Simulation summary

Crystal, Symmetry, System, Functional, Remark, Result
α-cristobalite SiO2(101) with 4.9 single silanols per nm², -, "band of the Si-O stretch of OH bonded to Hf and Si (one mode per cell) at the reacting site before the step O-HfCl3* + H2Se → O-HfCl2(SeH)* + HCl (earlier: HfCl4 binds at O-H and loses Cl as HCl), 1.6 nm² cell", r²SCAN+rVV10, "such values missed their lab check in r2SCAN+rVV10; less sure, as it couples to atoms that were held", harmonic normal-mode frequency 830 cm^-1; ν̃_harm with H replaced by ²H 808 cm^-1
"Si(100)-(2×1), with one H on each dimer atom", -, "band of the skeletal bend at Mo bonded to three N and Si (mixed with the skeletal bend at C bonded to three C and N; the higher in wavenumber of 2 such; 2 modes per cell) at the reacting site after the step Si-H* + Mo(NtBu)2(NMe2)2 → Si-Mo(NtBu)2(NMe2)* + HNMe2, 1.2 nm² cell", r²SCAN+rVV10, the product may have lower forms, intensity-weighted centroid of the harmonic frequencies 524 cm^-1; ν̃_harm with H replaced by ²H 483 cm^-1
rhombohedral LaAlO3, R-3c, "Mg on Al's site next to interstitial H, charge -2, C1 symmetry, local vibrational mode: the highest of 3", r2SCAN, may depend on the cell's size and k-points, mode frequency (harmonic) 1846 cm^-1; harmonic LVM frequency ω after D-for-H substitution at the defect 1312 cm^-1
zinc-blende GaP, -, "O–N defect pair (O_P–N_P), charge 0, Cs symmetry, local vibrational mode: the 2nd highest of 5", RPBE at r²SCAN's lattice, -, "ω_harm (64-site cell, 1 k-point) 475 cm^-1"
β-Si3N4(0001) with 6.0 NH2 and 6.0 NH per nm², -, "band of the rock of CH3 bonded to Si (the lower in wavenumber of 2 such; one mode per cell) at the reacting site after the step N-H* + SiMe3(NMe2) → N-SiMe2(NMe2)* + CH4, 1.5 nm² cell", PBEsol, such values missed their lab check in r2SCAN+rVV10; the product may have lower forms, harmonic normal-mode frequency 719 cm^-1
4H-SiC, -, "Si–Mg defect pair (Si_C–Mg_Si), 4H polytype, charge -1, C3v symmetry, local vibrational mode: the 3rd highest of 4, 2-fold degenerate, in a phonon gap", r2SCAN, "its lab check passed, but had no case like this", mode frequency (harmonic) 682 cm^-1; harmonic vibrational wavenumber after ²⁴Mg → ²⁶Mg substitution of the defect Mg atom 679 cm^-1
bare (111)-oriented Ir, -, "band of the Ir-H stretch of IrH bonded to 9 Ir (one mode per cell) at the reacting site before the step Et* + H* → C2H6 (earlier: C2H6 dissociates at a bond to H), 1.0 nm² cell", rev-vdW-DF2, such values missed their lab check in r2SCAN+rVV10, harmonic normal-mode frequency 2133 cm^-1
bare (110)-oriented Mo, -, "band of the antisymmetric Mo-O stretch of O bonded to C and three Mo (mixed with the skeletal bend at Mo bonded to 10 Mo and O; one mode per cell) at the reacting site before the step OMe* + H* → MeOH (earlier: MeOH dissociates at a bond to H), 1.1 nm² cell", PBEsol, such values missed their lab check in r2SCAN+rVV10, harmonic normal-mode frequency 333 cm^-1
o-HfO₂, "Pca2₁, #29", "H–Ta defect pair (Hᵢ–Ta_Hf), charge 0, C1 symmetry, local vibrational mode: the 3rd highest of 3", RPBE at r²SCAN's lattice, -, mode frequency (harmonic) 1171 cm^-1
BN, F-43m, "C on B's site next to interstitial H, charge -2, C1 but nearly Cs symmetry, local vibrational mode: the 3rd highest of 3, a bend or wag of H across its bond to C", RPBE at r²SCAN's lattice, -, mode frequency (harmonic) 1403 cm^-1
bare (0001)-oriented Ru, -, "band of the antisymmetric stretch of H bonded to B and Ru (the higher in wavenumber of 2 such; one mode per cell) at the reacting site after the step BH3 → BH2* + H*, 1.0 nm² cell", rev-vdW-DF2, such values missed their lab check in r2SCAN+rVV10; the product may have lower forms, harmonic normal-mode frequency 1116 cm^-1
bare (110)-oriented W, -, "band of the W-O stretch of O bonded to Mo and W (mixed with the Mo-O stretch of O bonded to Mo and W; one mode per cell) at the reacting site after the step MoO2Cl2 → MoOCl2* + O*, 1.1 nm² cell", r²SCAN+rVV10, such values missed their lab check in r2SCAN+rVV10; the product may have lower forms, harmonic normal-mode frequency 447 cm^-1
wurtzite GaN, "P6₃mc, #186", "N–P defect pair (Nᵢ–P_N), charge 0, Cs symmetry, local vibrational mode: the 3rd highest of 4, shared by the defect's N and P, in a phonon gap", RPBE at r²SCAN's lattice, "its lab check passed, but had no case like this", mode frequency (harmonic) 380 cm^-1
zinc-blende GaAs, "F4̄3m, #216", "H–O defect pair (Hᵢ–O_As), charge 0, C3v symmetry, local vibrational mode: the highest of 4, mainly a stretch of Ga-H", HSE06 at r²SCAN's lattice, the cell may be too small, "ω_harm (64-site cell, 1 k-point) 2071 cm^-1"
zinc-blende SiGe, "F4̄3m, #216", "vacancy–C defect pair (Vac_Si–C_Si), an ordered alloy, charge +1, Cs symmetry, local vibrational mode: the 2nd highest of 3", PBEsol at r²SCAN's lattice, the cell may be too small; may depend on the cell's size and k-points, mode frequency (harmonic) 523 cm^-1
zincite (ZnO), -, "Li–Al defect pair (Li_Zn–Al_Zn), charge 0, Cs symmetry, local vibrational mode: the 6th highest of 10, in a phonon gap", r2SCAN, "its lab check passed, but had no case like this", "mode frequency (harmonic) 359 cm^-1; harmonic mode frequency ω (defect Li as ⁶Li instead of ⁷Li) 362 cm^-1; ω_harm (¹⁶O→¹⁸O, one O at 1.94 Å from defect Li) 355 cm^-1"
amorphous InGaZnO4 with 6.9 OH per nm², -, "band of the Si-H stretch of SiH3 bonded to O (the highest in wavenumber of 3 such; one mode per cell) at the reacting site after the step O-H* + SiH3(NiPr2) → O-SiH3* + HNiPr2, 1.2 nm² cell", r²SCAN+rVV10, "such values missed their lab check in r2SCAN+rVV10; one small patch, and a learned potential made the glass; the product may have lower forms", harmonic normal-mode frequency 2231 cm^-1; band position with Morse anharmonic correction 2153 cm^-1; ν̃_harm with H replaced by ²H 1606 cm^-1
wurtzite AlN, "P6₃mc, #186", "H–C defect pair (Hᵢ–C_N), charge +4, C1 symmetry, local vibrational mode: the 3rd highest of 4, a bend or wag of H across its bond to C", r2SCAN, the structure may be metastable in r2SCAN, mode frequency (harmonic) 1149 cm^-1; harmonic vibrational wavenumber after ¹²C → ¹³C isotopic substitution of the defect's C 1145 cm^-1; harmonic vibrational frequency with one ¹⁴N atom 1.64 Å from the defect's C replaced by ¹⁵N 1147 cm^-1
"hydroxylated α-Al2O3(0001), with 15.3 bridging OH per nm²", -, "band of the skeletal bend at C bonded to three C and Ru (the lower in wavenumber of 2 such; one mode per cell) at the reacting site after the step Ru(dmbd)(CO)3 → Ru(dmbd)(CO)2* + CO (dmbd = 2,3-dimethylbutadiene), 1.4 nm² cell", rev-vdW-DF2, such values missed their lab check in r2SCAN+rVV10; the product may have lower forms, harmonic normal-mode frequency 439 cm^-1
bixbyite In₂O₃, "Ia3̄, #206", "O–Si defect pair (Oᵢ–Si_In), charge +2, C1 symmetry, local vibrational mode: the 4th highest of 5, mostly of atoms other than the defect's O and Si", r2SCAN, "its lab check passed, but had no case like this; may lie within the host's longitudinal optical band", mode frequency (harmonic) 648 cm^-1; harmonic frequency with the defect's ²⁸Si replaced by ³⁰Si 647 cm^-1
bare (110)-oriented Cu, -, "band of the Mo-O stretch of O bonded to two Cu and Mo (one mode per cell) at the reacting site after the step MoO2Cl2 → MoO2Cl* + Cl*, 1.1 nm² cell", r²SCAN+rVV10, such values missed their lab check in r2SCAN+rVV10; the product may have lower forms, harmonic normal-mode frequency 735 cm^-1